[MACE-MPA-0 (machine-learned potential)] InB3Sb2As2 [Amm2]: E_form = 0.36 eV atom⁻¹
[PET-OMAD-S (machine-learned potential)] Ag2AlBTe3Se [P1]: polycrystalline transverse sound velocity = 1.806 km/s, Debye temperature from elastic constants = 205.7 K